First-principles data

Q: What does r²SCAN shifted to the HSE06 gap give for BiNbO4 [No. 88]?
A: The n_∞ is 2.35, the ε_∞ is 5.53, the optical constant n at 589 nm is 2.44, the optical anisotropy Δn in the long-wavelength limit is 0.106, the birefringence Δn at 589 nm is 0.130 and the Abbe value is 22.

Task: estimate the r2SCAN result for Pd5ZnIn4 [No. 123].
Answer: Re(ε) at 633 nm -5.8 and imaginary permittivity ε″ at 633 nm 4.3

Q: What does r²SCAN+rVV10 give for HgCdTe2 [Pbcn]?
A: The Hg 5d PDOS per atom integrated over occupied states is 9.9, the centre of gravity of the occupied Hg 5d states with respect to the top of the valence band is -6.74 eV, the Cd 4d PDOS per atom integrated over occupied states is 10, the centre of gravity of the occupied Cd 4d states with respect to the top of the valence band is -8.16 eV, the Te 5s PDOS per atom integrated over occupied states is 1.9 and the centre of gravity of the occupied Te 5s states with respect to the top of the valence band is -10.60 eV.

Q: What does r²SCAN shifted to the HSE06 gap give for K3InNp2O9 [No. 164]?
A: The n_∞ is 2.10, the ε_∞ is 4.40, the optical constant n at 589 nm is 2.18, the optical anisotropy Δn in the long-wavelength limit is 0.010, the birefringence Δn at 589 nm is 0.013 and the Abbe value is 18.